Calculated properties

- amorphous indium zinc oxide with an atomic In:Zn ratio of 1:1, O atom (bonded to 2 In and 2 Zn at 2.00 to 2.45 Å), quenched sample no. 7, free of defects: r²SCAN with semicore states (remark: such values missed their lab check; a learned potential made the glass) oxygen-17 quadrupolar coupling C_Q 5.25 MHz
- adsorbed SiCl4 on Si-terminated Mo3Si(110) carrying 16.3 pre-adsorbed O per nm², surface cell area 1.35 nm²: rev-vdW-DF2 (remark: the surface itself rearranges; the layer rearranges into a lower form than its reference; the search may have missed a lower arrangement of the layer; may include a further rebuilding of the surface) adsorbate net charge from Bader charge analysis 0.03 e, adsorbate-induced work function change -0.09 eV, top harmonic vibrational frequency of the adsorbed species 595 cm⁻¹
- Zn_4 on NH-terminated TiN(111), NH filling every site of the next N layer, lowest-energy 3D or upright configuration: r²SCAN+rVV10 (remark: an idealized termination) min. d(Zn–Zn), intracluster 2.53 Å, d_min(N_surf) 2.17 Å, total Bader charge of the cluster 0.25 e, net spin magnetization of the cluster by Hirshfeld partitioning 0.0 μ_B, metal–support adhesion energy of the whole cluster, with the free cluster held in its adsorbed shape (positive if bound) 0.95 eV
- reaction Co(Me-amd)2* → Co(CH3NC(CH2)NCH3)(Me-amd)* + H* on Si-terminated CoSi2(111) precovered with 2.0 Me-amd per nm², 1.49 nm² cell, Me-amd: N,N'-dimethylacetamidinate: harmonic transition-state theory on r²SCAN+rVV10//rev-vdW-DF2 (remark: the same calculation in rev-vdW-DF2 missed its lab check on clean surfaces' barriers; the layer rearranges into a higher form than its reference, and a lower one may exist; may be too fast, as any rise to the separated fragments isn't counted; may be bound too weakly, as this method favours another spin) log10(kf/s⁻¹) at 200 °C 9.5, log10(kf/s⁻¹) at 300 °C 10.1, log10(kf/s⁻¹) at 400 °C 10.6, log10(reaction probability per collision from the gas) at 300 °C, site blocking by the layer ignored 0.0
- cubic indium oxide, Be-on-In substitution, charge 0, spin 1/2, on the In site with 6 O at a mean 2.19 Å, about C1 symmetry, nucleus: Be with 3 O at 1.60 to 1.66 Å, part of the defect, 2.99 Å from the atom with the most spin: HSE06 (remark: a lower, rearranged state exists) ⁹Be Fermi contact parameter 0.47 MHz, ⁹Be anisotropic hyperfine parameter b (A∥ = a + 2b) -0.37 MHz, beryllium-9 nuclear quadrupole coupling constant (NQCC) 1.99 MHz, quadrupole asymmetry parameter 0.18, site spin magnetisation (Voronoi-cell integration) -0.003 electrons, l = 1 component of the spin population in the atom's PAW sphere -0.001 electrons
- amorphous gallium zinc oxide with an atomic Ga:Zn ratio of 2:1, Ga atom (bonded to 5 O; to 4 O without the defect; 3.39 Å from the defect) at an O vacancy (charge +2; the missing O was bonded to 2 Ga and 1 Zn; nearest metals Zn at 2.2 Å, Ga at 2.9 Å, Ga at 3.4 Å, Ga at 3.4 Å and Zn at 3.4 Å): LAK on r²SCAN geometries (remark: such values missed their lab check; a learned potential made the glass; includes a lasting rearrangement of the glass) ⁷¹Ga quadrupole coupling constant (C_Q) 28.0 MHz
- m-hafnium oxide, Sr-on-Hf substitution next to a Ta-on-Hf substitution, 0 charge state, S = 1/2, symmetry close to C1: HSE06 summed spin population Σρ(Hf) -0.03 electrons, summed spin population Σρ(O) 1.01 electrons, summed spin population Σρ(Sr) 0.02 electrons, summed spin population Σρ(Ta) 0.00 electrons
- hydroxylated α-cristobalite SiO2(101) (single silanols, 4.9 OH/nm²), gain peak (mostly the antisymmetric C-H stretch of CH2 bonded to C and O) in the infrared difference spectrum (after less before, reacting groups only, field normal to the surface, 20 cm-1 line width) of the step O-HfCl3* + glycol → O-HfCl2(OCH2CH2OH)* + HCl (earlier: HfCl4 binds at O-H and loses Cl as HCl), cell area 1.6 nm²: r²SCAN+rVV10 (remark: not checked against measurements; the product may have lower forms) increase in IIR per cell, reported as one line of the same peak amplitude 7.5 km/mol
- bare m-WO3(001) with adsorbed BCl3, molecularly adsorbed at 0.92 per nm²: r²SCAN+rVV10 surface deformation energy 0.78 eV, energy cost of distorting the adsorbate from its free geometry to its adsorbed geometry 1.65 eV, adsorbate-surface interaction energy relative to the deformed fragments -3.50 eV, dispersion component of the adsorption energy from the nonlocal correlation functional -0.42 eV, change in vibrational zero-point energy (ZPE) due to adsorption 0.02 eV, top harmonic vibrational wavenumber of the adsorbate 1014 cm⁻¹
- perfect crystal of hcp Ru, strained in tension perpendicular to (20-21) at 0 K, lateral lattice vectors frozen, shear not allowed, minimal cell and hence no slip, tensile stress > 0: r2SCAN normal stress at 0% strain -0.1 GPa, normal stress at 3% strain 16.2 GPa, normal stress at 6% strain 28.4 GPa, normal stress at 9% strain 37.3 GPa, normal stress at 12% strain 43.4 GPa, normal stress at 15% strain 47.3 GPa
- gas-phase dissociation Hf(NH2)2(NMe2)2⁺ → Hf(NH2)2(NMe2) + NMe2⁺ (rearranged): ωB97M-V//ωB97X-D3(BJ) (remark: not checked against measurements) dissociation energy at 0 K 2.75 eV
- CCHCC* decomposition to CCHC* + C* on Si-terminated HfSi (210) (axes ordered b < c < a): optB88-vdW//rev-vdW-DF2 (remark: not checked against measurements; the surface itself rearranges) reaction energy for separately adsorbed reactants and products 0.20 eV
- a-In–Ga–Zn–O with cation ratio In:Ga:Zn = 1:3:2, O atom (neighbours Ga at 1.83 Å (which has 4 O), Ga at 1.86 Å (4 O), Zn at 1.99 Å (4 O)), no defects, quench #8, broadening = 1 eV, energy calibrated to expt. ZnO peak: r²SCAN with a full core hole (remark: not checked against measurements; a learned potential made the glass) oxygen K-edge photoabsorption cross section at peak 1 of 3 1.16 Mb, cross section at the 2nd of 3 maxima in the O K-edge NEXAFS 0.95 Mb, absolute height of the 3rd of 3 oxygen K-edge absorption peaks 0.47 Mb
- dissociation of RuF5* into RuF4* and F* on the Al-terminated RuAl(100) surface precovered with 14.9 Al atoms/nm², surface cell area 1.07 nm²: harmonic transition-state theory on RPBE//rev-vdW-DF2 (remark: the surface itself rearranges; the layer is metastable; may be too fast, as any rise to the separated fragments isn't counted; further bonds break past the saddle) common logarithm of the reaction probability per molecule striking the surface from the gas at 300 °C 0.0
- amorphous In-Ga oxide (In:Ga = 1:2), Ga atom (bonded to 4 O; 3.86 Å from the defect) at interstitial H (charge -1; as a hydroxyl; nearest metals Ga at 2.5 Å, In at 2.7 Å, Ga at 2.8 Å, Ga at 3.0 Å and In at 3.1 Å): HSE06 on r²SCAN geometries (remark: such values missed their lab check; a learned potential made the glass; metals trap two of the electrons, and in HSE06 such forms are almost never as stable as charge +1) ⁷¹Ga quadrupole coupling constant (C_Q) 24.1 MHz
- corundum (alumina), Ga-on-Al substitution next to a N-on-O substitution, charge +3, C1 symmetry, atom: the defect's N, with 2 O and 3 Al as neighbours: r2SCAN Einstein wavenumber ν̃_E in the stiffest direction with the remaining atoms held fixed 755 cm⁻¹, Einstein-oscillator wavenumber ν̃_E for one atom vibrating along its second-stiffest axis in an otherwise rigid lattice 615 cm⁻¹, ν̃_E (softest axis, all other atoms fixed) 586 cm⁻¹
- β-Si3N4(0001) with 6.0 NH2 and 6.0 NH per nm², gain peak (mostly the N-H stretch of hydrogen-bonded NH2 bonded to Si; the lower in wavenumber of 2 such) in the infrared difference spectrum (after less before, reacting groups only, field normal to the surface, 20 cm-1 line width) of the step N-Hf(NH2)(NMe2)2* + NH3 → N-Hf(NH2)2(NMe2)* + HNMe2 (earlier: Hf(NMe2)4 binds at N-H and loses NMe2 as HNMe2, then NH3 replaces the grafted group's NMe2 with NH2, releasing HNMe2), 1.5 nm² cell: r²SCAN+rVV10 (remark: not checked against measurements; the product may have lower forms) increase in IIR per cell, reported as one line of the same peak amplitude 55 km/mol
- gas-phase reaction Ru(C2H5)Cp(CO)2 + Si(CH3)(OSiH3)3 → Ru(C2H5)(CH3)(CO)2 + Si(OSiH3)3(cyclo[CHCHCHCHCH]), second reactant: a molecular model of a methyl; surface modeled: a low-k organosilicate: ωB97X-D3(BJ) distance between the newly bonded Si and C atoms in the second product 1.87 Å, MBO of the newly formed Si–C bond in product 2 0.98, q(Si) (Hirshfeld, reaction site, second product) 0.56 e
- a regular Al-O bond near the interface of amorphous Al2O3 on amorphous Si3N4, 1.1 Å into the amorphous Al2O3 from interface 1, total charge 0, reaction: Al-O + H2 → Al-H + H-O: RPBE (remark: one path at one site in one model; not checked against measurements) energy of the reaction-path starting point relative to the neutral site and H2 at infinite separation 1.00 eV, ETS − E(site⁰) − E(H2, gas) 2.52 eV, energy change from the isolated neutral site and gaseous H2 to the final state 2.14 eV
- the reaction Si3H8* → SiH3SiH2SiH2* + H* on Sc/Si-terminated ScSi(010) (axes c < a < b): rev-vdW-DF2 (remark: not checked against measurements; an adsorbate has partly split) reaction energy for separately adsorbed reactants and products -0.30 eV
- non-crystalline ZnSnO3, reaction Sn-O + H2O → Sn-OH + H-O of one molecule with one Sn-O bond, 2.29 Å bond (low-product choice), Sn attacked with 6 O neighbours, leaving O with 2 Zn and 2 Sn neighbours at 97°, 102° and 133° to the bond: PBE0-D3(BJ) on r²SCAN+rVV10 geometries (remark: not checked against measurements; a learned potential made the glass; the search is unsure in glasses with a metal) energy of the unreacted molecule adjacent to the bond vs. the isolated molecule and guest-free glass -0.36 eV
- monoanion [MoO2(C6H4O2)(C6H5O2)(H2O)]⁻ in water solution, octahedral, singlet, ligand bound by 3 phenolic O, protonated at phenolic O; ligand, in any protonation state: catecholate: ωB97M-V/SMD//B3LYP-D4 with 12 explicit outer waters net IAO charge on the outer-sphere waters -0.17 e
- a-In–Ga–Zn–O with cation ratio In:Ga:Zn = 1:4:1, O atom (bonded to 1 In and 2 Ga; 3.05 Å from the defect) at interstitial H (charge -1; as H on metal; nearest metals In at 1.8 Å, In at 3.0 Å, Ga at 3.1 Å, Ga at 3.2 Å and Ga at 3.2 Å): r2SCAN (remark: not checked against measurements; a learned potential made the glass; usually not the lowest form at this charge; includes a lasting rearrangement of the glass; without the cell's charged background, about 0.2 eV higher per unit of positive charge; with the core hole its sign may differ) initial-state contribution to the O 1s binding energy shift from the average over O atoms in the defect-free film 0.07 eV, initial-state O 1s core-level shift (CLS) from the same atom's binding energy in the pristine structure 0.13 eV
- Si [Fd-3m], interstitial Si at the 90° Shockley partial, Burgers vector 1/6⟨112⟩, line along ⟨110⟩, glide plane (111), core structure: glide set, with the single-period reconstruction, one defect per 15.4 Å of line: HSE06 on r²SCAN geometries (remark: the same calculation in r2SCAN missed its lab check; may include the metastable core's own relaxation) dislocation binding energy for a Fermi level 0.1 eV above the valence band maximum, positive if attractive 1.04 eV, dislocation binding energy for a Fermi level 0.98 eV above the valence band maximum, positive if attractive 2.42 eV
- the reaction Mo(N(CH3)2)4(NH)* + H* → Mo(N(CH3)2)3(NH)* + HN(CH3)2* on Mo/N-terminated β-Mo2N(001): rev-vdW-DF2 (remark: this method missed its lab check) activation energy relative to the separately adsorbed reactants 1.30 eV
- HZO [Pc], Mg-on-Hf substitution next to interstitial H, M_tot = 1 μ_B at q = 0, M_tot = 0 μ_B at q = -1, metastable state at q = -1: DD-r²SCAN (remark: one charge is never the lowest (negative U)) (0/1-) acceptor level above the valence band 1.40 eV, (0/1-) acceptor level below the conduction band 4.93 eV
- clean InP(110) slab, F atom (in F5W; bonded to W; F-W 1.88 Å) of the adsorbed product of the step WF6 → WF5* + F*, θ = 0.68 nm⁻²: r²SCAN on r²SCAN+rVV10 geometries (remark: the product may have lower forms; less sure, as electrons probably drifted into a level that the hole pulls down) final-state Bader charge of F, including the core-hole charge 0.04 e, Bader electrons gained by the adsorbate upon core-hole creation (overestimates the charge transfer) 0.64
- clean (111) surface of iridium, band of the symmetric Mo-F stretch of F bonded to Mo (one mode per cell) at the reacting site after the step MoF6 → MoF5* + F*, cell area 1.0 nm²: rev-vdW-DF2 (remark: such values missed their lab check in r2SCAN+rVV10; the product may have lower forms) harmonic wavenumber 641 cm⁻¹
- amorphous In-Ga-Zn oxide (In:Ga:Zn = 10:1:1), In atom (bonded to 5 O; 3.62 Å from the defect) at an O vacancy (charge 0; the missing O was bonded to 3 In and 1 Ga; nearest metals Ga at 1.5 Å, In at 2.2 Å, In at 2.2 Å, In at 2.8 Å and In at 3.6 Å): HSE06 on r²SCAN geometries (remark: such values missed their lab check, which had only other elements; a learned potential made the glass; the structure isn't a minimum in HSE06; includes a lasting rearrangement of the glass) ¹¹⁵In quadrupole coupling C_Q (eQV_zz/h) 169 MHz
- pristine p(2×2)-reconstructed Ge(100) with buckled dimers, S atom (bonded to 2 H, and to Ge of the surface) of intact adsorbed H2S, θ = 0.78 nm⁻²: r²SCAN ΔSCF on r²SCAN+rVV10 geometries (remark: not checked against measurements) S 2p3/2 initial-state shift vs. S bound to 2 H in H2S(g) 2.24 eV
- h-boron nitride [P63/mmc], Be-on-B substitution next to a vacancy on the N sublattice, at the measured lattice, charge -1, spin 1/2, about C2v symmetry, nucleus: B with 3 N at 1.40 to 1.46 Å, 2.59 Å from the atom with the most spin, mean of 2 alike: PBEsol on HSE06 geometries a_iso(¹¹B) 1.49 MHz, axial part b of the boron-11 hyperfine tensor (where A∥ = a + 2b) 1.55 MHz, ¹¹B quadrupolar coupling constant CQ 3.40 MHz, site spin magnetisation (Voronoi-cell integration) 0.023 electrons
- IrO2 [P42/mnm], interstitial C, C takes a site of O and pushes that atom out, under 1 bar each of CH4 and H2, if no compound forms: RPBE on rescaled r²SCAN geometries (remark: not checked against measurements) base-10 logarithm of the solid solubility of carbon at 100 °C in atoms per matrix atom -58.0, base-10 logarithm of the solid solubility of carbon at 400 °C in atoms per matrix atom -29.9, base-10 logarithm of the solid solubility of carbon at 800 °C in atoms per matrix atom -16.6